Within HISS+SOC, rhombohedral PtIn2GeO6 in R3 (+2.4% uniaxial strain along [0001]) is found to have a calculated electronic band gap of 1.19 eV.
Within PBEsol, Cu2InBSe4 in C2 (remark: doubtful: it relaxed to a cell whose proportions differ from the given one's by over 8%) is found to have a volume of 20.2 Å^3/atom.
cubic SrGeBr6 in Fm-3m was studied in HSE06, where its formation energy equals -1.04 eV/atom.
ScPd6Te in P4/mmm was studied in PBEsol, where its lowest zone-center optical phonon frequency (negative if imaginary) equals 68.22 cm⁻¹.
orthorhombic KTlAu2I4 (potassium thallium gold iodide) in I222 was studied in LAK, where its directionally averaged hole effective mass (harmonic mean) equals 1.501 mₑ.
Within M05, monoclinic ZnPbHg6S8 (zinc lead mercury sulfide) in Pm is found to have a calculated direct gap E_g,dir of 2.644 eV.
Within SCAN+rVV10, tetragonal GdZn2SiGe in P4/nmm is found to have a calculated electronic band gap of 0.00 eV.
Within r2SCAN, Zr5Ru4In in P4/mmm (remark: doubtful) is found to have an electronic DOS in a window of about ±0.2 eV centered on the Fermi energy of 0.325 states/eV per atom.